{"compound": "the first transition state in the aqueous oxidation of the Ge-Si bond of Ge(OSiH3)(SiH3)2-SiH3 (a cluster model of SiGe under its native oxide) by H2O2", "system": "3 further explicit waters, etchant at 1 mol/L, multistep oxidation; at this point: Si-O forms and H transfer", "method": "ωB97M-V/SMD//B3LYP-D4", "Ge-Si Wiberg bond order (bond to the leaving group)": 0.74, "charge of the central Ge in Knizia's intrinsic atomic orbital scheme [e]": 0.19, "q_IAO(leaving Si) [e]": 0.65}